Calculated properties

formula; space group; system; theory; calculated energy band gap [eV]
Cu4MgSn; F-43m, no. 216; uniaxially strained by +2% along [110]; PBEsol; 0.0
SnSiGe2; C2/m; -1% biaxial strain in the (001) plane; PBE; 0.0